Calculated properties

Within LAK on r²SCAN geometries, an In atom (neighbours O at 2.12, 2.14, 2.16, 2.16 and 2.43 Å; nearest metal Ga at 3.06 Å; 2.77 Å from the defect) at an O vacancy holding one H (charge 0; as H on metal; the missing O was bonded to 1 In, 1 Ga and 1 Zn; nearest metals Ga at 1.9 Å, In at 2.0 Å, Zn at 2.3 Å, In at 2.8 Å and Ga at 3.0 Å) in a-In–Ga–Zn–O with cation ratio In:Ga:Zn = 3:2:1 (remark: not checked against measurements; a learned potential made the glass; it may ionize in a larger cell; the isotropic part lacks core polarization; this form is never the stable one in HSE06) is found to have a ¹¹⁵In Fermi contact hyperfine coupling of 769 MHz, a smallest-magnitude principal value of the ¹¹⁵In hyperfine tensor of 742 MHz, a middle eigenvalue of the In-115 hyperfine matrix (ordered by magnitude) of 745 MHz and a principal ¹¹⁵In hyperfine coupling constant of greatest magnitude of 821 MHz.

Within ωB97X-D3(BJ), gaseous Ti(OH)⁻ (triplet, anion of: hydroxotitanium) is found to have a harmonic normal-mode frequency no. 1 of 3 counted from the lowest of 443 cm-1, a harmonic normal-mode frequency no. 2 of 3 counted from the lowest of 576 cm-1 and a harmonic normal-mode frequency no. 3 of 3 counted from the lowest of 3876 cm-1.

Within PBEsol + Boltzmann transport with a constant mean free path, SrHg$_2$ in Imma, orthorhombic (relaxed using the r2SCAN functional, a the shortest axis and c the longest) (remark: not checked against measurements) is found to have a transverse orbital magnetoresistance Δρ/ρ at Bλ = 100 T nm (averaged over three axes) of 3.4 %, a transverse orbital magnetoresistance Δρ/ρ at Bλ = 1000 T nm (averaged over three axes) of 70 %, an orbital magnetoresistance with field parallel to current (average of three axes, B times mean free path = 100 T nm) of 1.5 % and an orbital magnetoresistance with field parallel to current (average of three axes, B times mean free path = 1000 T nm) of 23 %.

Within transition-state theory with Eckart tunneling on PBE0-D3(BJ)//ωB97X-D3(BJ), the gas-phase reaction WF$_6$ + HI → WF$_5$I + HF (remark: the same calculation in ωB97M-V missed its lab check on rates; part of the path wasn't followed, so the barrier may be higher) is found to have a log10 k at 100 °C (high-pressure limit, k in cm³ molecule⁻¹ s⁻¹) of -29.2, a log10 k at 200 °C (high-pressure limit, k in cm³ molecule⁻¹ s⁻¹) of -25.7, a log10 k at 300 °C (high-pressure limit, k in cm³ molecule⁻¹ s⁻¹) of -23.4 and a log10 k at 400 °C (high-pressure limit, k in cm³ molecule⁻¹ s⁻¹) of -21.7.

Interstitial Ir in α-Al2O3 in R-3c (net spin 0 μB at charge -1 and 1 μB at charge -2) was studied in HISS (remark: the same atoms are lower as another defect; from an extrapolated curve; such values missed their lab check), where its relaxation energy in charge state -2, from the equilibrium geometry of charge state -1 equals 2.92 eV.

the gas-phase dissociation GaMeEt → GaEt + CH3 was studied in PBE0-D3(BJ)//ωB97X-D3(BJ) (remark: not checked against measurements), where its bond dissociation energy D_0 equals 1.51 eV.

interstitial H in amorphous In-Zn oxide (In:Zn = 5:1) (174-atom sample no. 5) was studied in HSE06 + transition-state theory with r²SCAN prefactors (remark: a learned potential made the glass; the activation energy is too high, to judge by measurements), where its defect diffusivity at 100 °C in charge state +1, as log10(D in cm²/s) equals -18.6, its defect diffusivity at 200 °C in charge state +1, as log10(D in cm²/s) equals -14.8, its defect diffusivity at 300 °C in charge state +1, as log10(D in cm²/s) equals -12.3 and its defect diffusivity at 400 °C in charge state +1, as log10(D in cm²/s) equals -10.5.

Within rev-vdW-DF2, SiH$_3$I(a) → SiH$_3$(a) + I(a) on Si-terminated C54-TiSi$_2$(111) with 15.4 atoms/nm² of predeposited Si (1.36 nm² of surface per periodic cell) (remark: this method missed its lab check on clean surfaces' barriers; the surface itself rearranges; the layer is metastable; the clean surface's value is doubtful) is found to have a ΔΔE_TS (covered − clean, each vs. gas phase) of 0.00 eV.

interstitial B at the coincidence interface of Al-terminated θ-CuAl2(001) with TiN(001) (solute at the most stable interstitial site, one per 0.72 nm², 1:4 coincidence cell, 0° rotation, TiN strained by 0.3% and 0.3%) was studied in DFT (r2SCAN) (remark: not checked against measurements; an idealized interface, with no sites tried inside the TiN), where its E$_{seg}$ relative to a bulk CuAl$_2$ interstitial site (negative = bound) equals -0.38 eV.

2L PtSe$_2$ with antiparallel AbC-AcB stacking order (bottom-up stacking notation, uppercase anions, clamped-ion calculation in an external out-of-plane field D/ε0 (up is positive), top-minus-bottom vacuum potential difference with the external ramp removed) was studied in HSE06 on r²SCAN+rVV10 geometries (remark: not checked against measurements), where its potential jump in a -2 V/nm applied perpendicular field equals -1889.7 mV, its potential jump in a 0 V/nm applied perpendicular field equals 85.2 mV and its potential jump in a 2 V/nm applied perpendicular field equals 2059.8 mV.

Within ωB97M-V without VV10//ωB97X-D3(BJ), gaseous Si(NMe2)3 (name: tris(dimethylamido)silicon) (remark: not checked against measurements) is found to have a static isotropic electronic polarizability α$_{iso}$ of 20.5 Å3.

Within DFT (r2SCAN), hydrogen in an interstitial position in Mo$_3$Si in Pm$\bar{3}$n, cubic (most favorable position, H 4-fold coordinated by Mo) is found to have a minimum H-Mo distance of 1.80 angstrom and a H offset from the nearest ideal Mo position of 1.73 angstrom.